compound & symmetry & functional & result \\
\hline
monoclinic Br4Cl2HfTl2 & #12 & r2SCAN+rVV10 & nearest-neighbour Hf–Cl distance 2.43 Å; nearest-neighbour Hf–Br distance 2.61 Å; nearest-neighbour Tl–Cl distance 3.25 Å \\
orthorhombic Ag2Ca8Mg & #71 & r²SCAN & average Bader volume per Ca atom 26.4 Å³; average Bader volume per Mg atom 75.6 Å³; average Bader volume per Ag atom 53.3 Å³ \\
Mg3In4Al & I4/mmm & r²SCAN & formation energy per atom 0.0 eV/atom \\
Sc2Mo4Ga3C3 & C2/c & r²SCAN & unscreened plasma frequency 2.29 eV; vF,rms 2.50 ×10⁵ m/s; interconnect figure of merit ρλ 24.9 ×10⁻¹⁶ Ω m²; ωp,min 2.13 eV; largest intraband plasma frequency 2.53 eV; ρ0λ along the best axis 20.4 ×10⁻¹⁶ Ω m² \\